## Mg2Ni (space group Fddd)
r²SCAN results
optical absorption per unit volume of a small spherical particle in water between 400 and 700 nm: 14 μm²/μm³
optical absorption per unit volume of a small spherical particle in water between 700 and 1350 nm: 5.6 μm²/μm³

## Ag2BaGa2 (space group I4/mmm)
r²SCAN results
optical absorption per unit volume of a small spherical particle in water between 400 and 700 nm: 25 μm²/μm³
optical absorption per unit volume of a small spherical particle in water between 700 and 1350 nm: 4.5 μm²/μm³